Simulation summary

Task: estimate the r²SCAN+rVV10 result for the (110) surface of zinc blende (F-43m) ZnO (Δμ(H2O) = -1.0 eV vs. the isolated molecule at 0 K, lowest surface-energy termination found) (remark: this method missed its lab check).
Answer: γ 0.94 J m⁻²